r2SCAN predicts that MgBeO2 in Pna2_1 (at 600 K) has a cubic force at classical thermal amplitudes (% of harmonic) of 20, a 100 × τ_4ph⁻¹/τ_total⁻¹ for heat-carrying modes of 8 and a percentage of κ_lat carried by phonon coherences of 9.
r2SCAN gives AgPd2S3 in P-3m1 (at 600 K) a cubic force at classical thermal amplitudes (% of harmonic) of 25, a 100 × τ_4ph⁻¹/τ_total⁻¹ for heat-carrying modes of 29 and a percentage of κ_lat carried by phonon coherences of 28.
r2SCAN gives Cu2ZnGeSe2S2 in Pmn21 (at 300 K) a cubic force at classical thermal amplitudes (% of harmonic) of 22, a 100 × τ_4ph⁻¹/τ_total⁻¹ for heat-carrying modes of 12 and a percentage of κ_lat carried by phonon coherences of 2.
r2SCAN+rVV10 predicts that Ba2GdInSe5 in Cmc21 (at 300 K) has a cubic force at classical thermal amplitudes (% of harmonic) of 20, a 100 × τ_4ph⁻¹/τ_total⁻¹ for heat-carrying modes of 7 and a percentage of κ_lat carried by phonon coherences of 7.
r2SCAN+rVV10 predicts that Ca3AsP in P2_1/c (at 600 K) has a cubic force at classical thermal amplitudes (% of harmonic) of 24, a 100 × τ_4ph⁻¹/τ_total⁻¹ for heat-carrying modes of 13 and a percentage of κ_lat carried by phonon coherences of 32.
r2SCAN gives Zn2Si2SbAs3 in C2 (at 300 K) a cubic force at classical thermal amplitudes (% of harmonic) of 17, a 100 × τ_4ph⁻¹/τ_total⁻¹ for heat-carrying modes of 10 and a percentage of κ_lat carried by phonon coherences of 0.00.
r2SCAN predicts that CaPd3In2 in P6_3/mmc (at 300 K) has a cubic force at classical thermal amplitudes (% of harmonic) of 24, a 100 × τ_4ph⁻¹/τ_total⁻¹ for heat-carrying modes of 12 and a percentage of κ_lat carried by phonon coherences of 9.
r2SCAN+U predicts that orthorhombic LuMnO3 (at 300 K) has a cubic force at classical thermal amplitudes (% of harmonic) of 15, a 100 × τ_4ph⁻¹/τ_total⁻¹ for heat-carrying modes of 10 and a percentage of κ_lat carried by phonon coherences of 10.
r2SCAN+U predicts that Ba2FeUO6 in Fm-3m (at 300 K) has a cubic force at classical thermal amplitudes (% of harmonic) of 14, a 100 × τ_4ph⁻¹/τ_total⁻¹ for heat-carrying modes of 13 and a percentage of κ_lat carried by phonon coherences of 8.
r2SCAN predicts that La2ScTaO7 in Imma (at 300 K) has a cubic force at classical thermal amplitudes (% of harmonic) of 15, a 100 × τ_4ph⁻¹/τ_total⁻¹ for heat-carrying modes of 14 and a percentage of κ_lat carried by phonon coherences of 32.
r2SCAN+U gives LaCr(PO4)2 in P-3 (at 300 K) a cubic force at classical thermal amplitudes (% of harmonic) of 13, a 100 × τ_4ph⁻¹/τ_total⁻¹ for heat-carrying modes of 18 and a percentage of κ_lat carried by phonon coherences of 18.
r2SCAN predicts that Ca2InRuO6 in P2_1/c (at 300 K) has a cubic force at classical thermal amplitudes (% of harmonic) of 16, a 100 × τ_4ph⁻¹/τ_total⁻¹ for heat-carrying modes of 10 and a percentage of κ_lat carried by phonon coherences of 11.